{"formula": "TlScHfSe4", "sg": "Pnma", "case": "(100) surface", "xc": "r2SCAN", "surface formation energy [J/m²]": 0.40}